compound  symmetry  system  method  result
Y5SbTe4  I4/mmm  121Sb Mössbauer spectrum  r²SCAN+rVV10  Sb isomer shift relative to InSb 1.69 mm/s; quadrupolar coupling constant at the Sb nucleus 1.63 mm/s; electric field gradient V_zz at Sb -3.72 ×10²¹ V/m²; (V_xx − V_yy)/V_zz at the Sb site 0.00
MnBO3  R-3  -  HSE06  largest magnitude of the magnetisation integrated over one Mn-centred atomic sphere 4.24 μ_B
PbMgCdF6 (lead magnesium cadmium fluoride)  P-31c  -  r2SCAN  nearest-neighbour Mg–F distance 1.99 Å; nearest-neighbour Cd–F distance 2.23 Å; nearest-neighbour Pb–F distance 2.48 Å
V-Cr-Ir-Al compound VCrIrAl  F-43m  -  r2SCAN  V 3d contribution to N(E_F) in states per eV per V atom 0.63; Cr 3d contribution to N(E_F) in states per eV per Cr atom 0.85; Ir 5d contribution to N(E_F) in states per eV per Ir atom 0.39; Al 3p contribution to N(E_F) in states per eV per Al atom 0.048